## V4O7F5 (P1)
r2SCAN+U shifted to the HSE06 gap results
long-wavelength index of refraction: 2.08
electronic part of the relative permittivity (ε$_{el}$): 4.34
n at 589 nm: 2.20
long-wavelength birefringence: 0.608
birefringence Δn at 589 nm: 0.741
photon energy at which the direct absorption coefficient reaches 1 μm⁻¹: 2.82 eV

## BaZnSbF7 (P21/c)
r2SCAN shifted to the HSE06 gap results
long-wavelength index of refraction: 1.64
electronic part of the relative permittivity (ε$_{el}$): 2.68
n at 589 nm: 1.66
long-wavelength birefringence: 0.039
birefringence Δn at 589 nm: 0.042
Abbe number V$_d$: 45

## CaVO$_3$ (C2/c)
r2SCAN+U shifted to the HSE06 gap results
long-wavelength index of refraction: 2.48
electronic part of the relative permittivity (ε$_{el}$): 6.13
n at 589 nm: 2.76
long-wavelength birefringence: 0.249
birefringence Δn at 589 nm: 0.445
photon energy at which the direct absorption coefficient reaches 1 μm⁻¹: 2.65 eV

## MgH$_{10}$As$_4$O$_{16}$ (P$\bar{1}$)
r2SCAN+rVV10 shifted to the HSE06 gap results
long-wavelength index of refraction: 1.62
electronic part of the relative permittivity (ε$_{el}$): 2.61
n at 589 nm: 1.63
long-wavelength birefringence: 0.072
birefringence Δn at 589 nm: 0.074
Abbe number V$_d$: 63

## NaLiCaCl$_4$ (Imma)
r2SCAN+rVV10 shifted to the HSE06 gap results
long-wavelength index of refraction: 1.62
electronic part of the relative permittivity (ε$_{el}$): 2.62
n at 589 nm: 1.64
long-wavelength birefringence: 0.011
birefringence Δn at 589 nm: 0.011
Abbe number V$_d$: 50

## Ra$_3$In$_2$MoO$_9$ (P$\bar{3}$m1)
r2SCAN shifted to the HSE06 gap results
long-wavelength index of refraction: 2.18
electronic part of the relative permittivity (ε$_{el}$): 4.73
n at 589 nm: 2.26
long-wavelength birefringence: 0.006
birefringence Δn at 589 nm: 0.006
Abbe number V$_d$: 18

## C7H7LiO4 (P21/c)
r2SCAN+rVV10 shifted to the HSE06 gap results
long-wavelength index of refraction: 1.71
electronic part of the relative permittivity (ε$_{el}$): 2.92
n at 589 nm: 1.75
long-wavelength birefringence: 0.185
birefringence Δn at 589 nm: 0.199
Abbe number V$_d$: 21

## cesium silver bismuth iodide (Cs$_2$AgBiI$_6$) (Fm$\bar{3}$m)
r2SCAN shifted to the HSE06 gap+SOC results
long-wavelength index of refraction: 2.55
electronic part of the relative permittivity (ε$_{el}$): 6.52
n at 589 nm: 4.23
photon energy at which the direct absorption coefficient reaches 1 μm⁻¹: 1.87 eV
calculated onset energy in excess of the band gap E$_g$: 0.72 eV
photon energy at which the direct absorption coefficient reaches 10 μm⁻¹: 2.04 eV

## K$_2$HgMnCl$_6$ (P$\bar{1}$)
r2SCAN+U+rVV10 shifted to the HSE06 gap results
long-wavelength index of refraction: 1.85
electronic part of the relative permittivity (ε$_{el}$): 3.43
n at 589 nm: 1.92
long-wavelength birefringence: 0.022
birefringence Δn at 589 nm: 0.027
photon energy at which the direct absorption coefficient reaches 1 μm⁻¹: 3.22 eV

## GeP$_2$Se$_6$ (R3)
r2SCAN+rVV10 shifted to the HSE06 gap results
long-wavelength index of refraction: 3.13
electronic part of the relative permittivity (ε$_{el}$): 9.80
n at 589 nm: 3.25
long-wavelength birefringence: 0.516
birefringence Δn at 589 nm: 0.294
photon energy at which the direct absorption coefficient reaches 1 μm⁻¹: 1.34 eV

## FrCaAsO$_4$ (P2$_1$/m)
r2SCAN shifted to the HSE06 gap results
long-wavelength index of refraction: 1.68
electronic part of the relative permittivity (ε$_{el}$): 2.82
n at 589 nm: 1.70
long-wavelength birefringence: 0.032
birefringence Δn at 589 nm: 0.032
Abbe number V$_d$: 53

## CsBaSb (P6$_3$/mmc)
r2SCAN+rVV10 shifted to the HSE06 gap results
long-wavelength index of refraction: 2.89
electronic part of the relative permittivity (ε$_{el}$): 8.37
n at 589 nm: 3.75
long-wavelength birefringence: 0.054
birefringence Δn at 589 nm: 0.039
photon energy at which the direct absorption coefficient reaches 1 μm⁻¹: 1.30 eV

## ZnInCl$_3$ (Cc)
r2SCAN+rVV10 shifted to the HSE06 gap results
long-wavelength index of refraction: 1.92
electronic part of the relative permittivity (ε$_{el}$): 3.69
n at 589 nm: 1.98
long-wavelength birefringence: 0.053
birefringence Δn at 589 nm: 0.057
Abbe number V$_d$: 20

## BaZn(BO$_3$)F (P$\bar{6}$)
r2SCAN shifted to the HSE06 gap results
long-wavelength index of refraction: 1.67
electronic part of the relative permittivity (ε$_{el}$): 2.80
n at 589 nm: 1.69
long-wavelength birefringence: 0.026
birefringence Δn at 589 nm: 0.027
Abbe number V$_d$: 64

## CsScPuBr$_6$ (C2)
r2SCAN+rVV10 shifted to the HSE06 gap results
long-wavelength index of refraction: 2.14
electronic part of the relative permittivity (ε$_{el}$): 4.59
n at 589 nm: 1.75
long-wavelength birefringence: 0.681
birefringence Δn at 589 nm: 0.249
photon energy at which the direct absorption coefficient reaches 1 μm⁻¹: 0.90 eV

## KPO3 (Pnma)
r2SCAN shifted to the HSE06 gap results
long-wavelength index of refraction: 1.50
electronic part of the relative permittivity (ε$_{el}$): 2.26
n at 589 nm: 1.51
long-wavelength birefringence: 0.029
birefringence Δn at 589 nm: 0.031
Abbe number V$_d$: 82
experimental value: KPO3 (amorphous): refractive index 1.474 (at 546.1 nm)

## Na2BiInO4 (P2/m)
r2SCAN shifted to the HSE06 gap+SOC results
long-wavelength index of refraction: 2.16
electronic part of the relative permittivity (ε$_{el}$): 4.66
n at 589 nm: 2.28
long-wavelength birefringence: 0.182
birefringence Δn at 589 nm: 0.209
Abbe number V$_d$: 11

## Fr2KYBr6 (Fm-3m)
r2SCAN+rVV10 shifted to the HSE06 gap results
long-wavelength index of refraction: 1.73
electronic part of the relative permittivity (ε$_{el}$): 3.01
n at 589 nm: 1.77
Abbe number V$_d$: 32
photon energy at which the direct absorption coefficient reaches 1 μm⁻¹: 5.59 eV
calculated onset energy in excess of the band gap E$_g$: 0.19 eV

## BaGeAs2 (I-42d)
r2SCAN+rVV10 shifted to the HSE06 gap results
long-wavelength index of refraction: 3.32
electronic part of the relative permittivity (ε$_{el}$): 11.0
n at 589 nm: 4.11
long-wavelength birefringence: 0.405
birefringence Δn at 589 nm: 0.686
photon energy at which the direct absorption coefficient reaches 1 μm⁻¹: 1.40 eV

## C$_{19}$H$_{18}$FNO (P2$_1$)
r2SCAN+rVV10 shifted to the HSE06 gap results
long-wavelength index of refraction: 1.74
electronic part of the relative permittivity (ε$_{el}$): 3.04
n at 589 nm: 1.78
long-wavelength birefringence: 0.132
birefringence Δn at 589 nm: 0.154
Abbe number V$_d$: 24

## RbBiNiCl$_6$ (P312)
r2SCAN+U+rVV10 shifted to the HSE06 gap results
long-wavelength index of refraction: 1.82
electronic part of the relative permittivity (ε$_{el}$): 3.31
n at 589 nm: 1.87
long-wavelength birefringence: 0.056
birefringence Δn at 589 nm: 0.064
Abbe number V$_d$: 25

## KMn(CN)$_3$ (P2$_1$/c)
r2SCAN shifted to the HSE06 gap results
long-wavelength index of refraction: 1.95
electronic part of the relative permittivity (ε$_{el}$): 3.80
n at 589 nm: 2.44
long-wavelength birefringence: 0.091
birefringence Δn at 589 nm: 0.315
photon energy at which the direct absorption coefficient reaches 1 μm⁻¹: 2.14 eV

## C$_{22}$H$_{20}$N$_2$O$_{18}$U$_2$ (P$\bar{1}$)
r2SCAN+rVV10 shifted to the HSE06 gap results
long-wavelength index of refraction: 1.78
electronic part of the relative permittivity (ε$_{el}$): 3.16
n at 589 nm: 1.82
long-wavelength birefringence: 0.258
birefringence Δn at 589 nm: 0.289
Abbe number V$_d$: 20

## MnS$_6$Br$_2$ (C2/m)
r2SCAN+rVV10 shifted to the HSE06 gap results
long-wavelength index of refraction: 2.28
electronic part of the relative permittivity (ε$_{el}$): 5.22
n at 589 nm: 2.41
long-wavelength birefringence: 0.312
birefringence Δn at 589 nm: 0.371
Abbe number V$_d$: 13